DFT results

## indium zinc oxide (amorphous, 5 In per 1 Zn), In atom (neighbours O at 2.10, 2.12, 2.15, 2.18 and 2.23 Å; nearest metal In at 3.04 Å; 2.2 Å from the defect) at an O vacancy with one H 3.6 Å away (charge 0; as H on metal; the missing O was bonded to 4 In; the metals nearest to the vacant site are In at 2.0 Å, In at 2.2 Å, In at 2.4 Å, In at 2.5 Å and In at 3.5 Å)
LAK on r2SCAN geometries results
remark: not checked against measurements; a learned potential made the glass; it may ionize in a larger cell; the isotropic part lacks core polarization; this form is never the stable one in HSE06
a_iso(¹¹⁵In): 780 MHz
smallest-magnitude eigenvalue of the In-115 hyperfine matrix: 738 MHz
¹¹⁵In HFCC (intermediate-magnitude principal component): 739 MHz
largest-magnitude principal value of the ¹¹⁵In hyperfine tensor: 862 MHz

## amorphous In-Ga-Zn oxide (In:Ga:Zn = 2:1:1), In atom (neighbours O at 2.05, 2.12, 2.12 and 2.14 Å; nearest metal Ga at 2.97 Å; 1.92 Å from the defect) at an O vacancy with one H 3.2 Å away (charge 0; as H on metal; the missing O was bonded to 2 Ga and 1 Zn; the metals nearest to the vacant site are Ga at 1.8 Å, In at 1.9 Å, Zn at 1.9 Å, Ga at 3.2 Å and Ga at 3.3 Å)
HSE06 on r2SCAN geometries results
remark: not checked against measurements; a learned potential made the glass; this method's Ga and In couplings were 30 to 70% too small in two measured radicals; the isotropic part lacks core polarization; this form is never the stable one in HSE06
a_iso(¹¹⁵In): 816 MHz
smallest-magnitude eigenvalue of the In-115 hyperfine matrix: 765 MHz
¹¹⁵In HFCC (intermediate-magnitude principal component): 772 MHz
largest-magnitude principal value of the ¹¹⁵In hyperfine tensor: 910 MHz

## InGaZnO4 (amorphous), In atom (neighbours O at 2.09, 2.12, 2.14 and 2.20 Å; nearest metal Zn at 3.14 Å; 1.98 Å from the defect) at an O vacancy holding one H (charge 0; as H on metal; the missing O was bonded to 2 In and 1 Zn; nearest metals In at 2.0 Å, In at 2.0 Å, Zn at 2.2 Å, Ga at 2.9 Å and Ga at 3.0 Å)
HSE06 on r2SCAN geometries results
remark: not checked against measurements; a learned potential made the glass; it may ionize in a larger cell; this method's Ga and In couplings were 30 to 70% too small in two measured radicals; the isotropic part lacks core polarization; this form is never the stable one in HSE06
a_iso(¹¹⁵In): 1432 MHz
smallest-magnitude eigenvalue of the In-115 hyperfine matrix: 1387 MHz
¹¹⁵In HFCC (intermediate-magnitude principal component): 1393 MHz
largest-magnitude principal value of the ¹¹⁵In hyperfine tensor: 1515 MHz

## indium zinc oxide (amorphous, 2 In per 1 Zn), metal with the most spin at an O vacancy holding one H (charge 0; with one electron trapped on metals)
LAK on r2SCAN geometries results
remark: not checked against measurements; a learned potential made the glass; the isotropic part lacks core polarization; such forms are almost never the stable ones; most sites may ionize in a larger cell; some sites aren't minima in HSE06; some sites ionize in HSE06; some sites have a separate and much higher structure than the next lower charge's
a_iso(¹¹⁵In), mean of 11 In sites: 2815 MHz
Fermi-contact term of the ¹¹⁵In hyperfine interaction (lowest value among 11 sites where that atom is In): 935 MHz
A_iso(¹¹⁵In) (max. of 11 sites where that metal is In): 5118 MHz
variation (1σ) of the isotropic hyperfine coupling constant of the ¹¹⁵In nucleus over 11 sites where that metal is In: 1362 MHz
isotropic ¹¹⁵In hyperfine constant averaged over the 3 sites coordinated by 3 O: 2830 MHz
isotropic ¹¹⁵In hyperfine constant averaged over the 6 sites coordinated by 4 O: 2726 MHz